Computed values

When ScIn2GaO6 [R3] is calculated with DFT-LDA, the bulk modulus is 195 GPa.
We ran rigid-ion Morse (force field) on SnZrSr₂O₆ [Amm2, orthorhombic] (remark: doubtful) and found that its V/N is 14.0 Å3/atom.
When HfZr2SiO8 [P-4m2] is calculated with DFT (PBE) (remark: doubtful), the hole conductivity effective mass (directional harmonic mean) is 1.335 m0.
We ran PBE+D3(BJ) on Sn3S5Se [Cm] (+0.75% shear strain between [100] and [010]) (remark: doubtful) and found that its hole conductivity effective mass (directional harmonic mean) is 0.812 m0.
In the lab, unstrained HfC (NaCl type, Fm-3m) shows a Young's modulus of 424.4 GPa (298 K, sample density 11.94 g/cm3, not fully dense). In the lab, unstrained HfC (rock salt, Fm-3m) shows a shear modulus of 179 GPa and a Poisson's ratio of 0.17. When HfC [Fm-3m] (on the lattice of TiC) is calculated with PET-OMat-S (machine-learned potential), the Hill-averaged shear modulus GH is 297.2 GPa, the Young's modulus E in the Hill approximation is 749.0 GPa, the elastic tensor component C11 is 1150 GPa, the elastic tensor component C12 is 206.2 GPa, the elastic tensor component C44 is 216.1 GPa and the ν (Hill average) is 0.260.
When ordered Sn₀.₅Si₀.₅O₂ [F4̄3m, cubic] is calculated with SCAN, the average electron effective mass is 0.50 m0.
We ran DFT-LDA on AlIn₆As₇ [I4̄m2, tetragonal] (lattice fixed to that of In₆AlP₇) and found that its avg. NN distance rNN is 2.491 Å and its mean As-site bond distance (CN = 4) is 2.501 Å.
When a sheet of SnO (on the lattice of PbO) is calculated with HSE06@PBE, the ionisation energy is 6.02 eV.
When YIn3Al2N6 [Cm] (on the lattice of YSc3Al2N6) is calculated with PBE+D2, the theoretical electronic band gap is 1.36 eV.
We ran PBE+D3(BJ) on Sb₂SeTe₂ [R3m, rhombohedral] (-1% [112̄0] uniaxial strain) and found that its strain energy per atom is 0.532 meV atom⁻¹ and its σ_uniaxial (tensile > 0) is -0.573 GPa.
We ran HSE06 hybrid DFT on NiRuSi₂ [P2₁, monoclinic] (under uniaxial strain of +2% in the [010] direction, other dimensions fixed) (remark: doubtful: the gap is so narrow that the bands may be crossed or inverted) and found that its theoretical electronic band gap is 0.13 eV.
When potassium nitrate [R3m, rhombohedral] (+3% [11̄00] uniaxial strain) is calculated with GLLB-SC, the theoretical electronic band gap is 5.52 eV.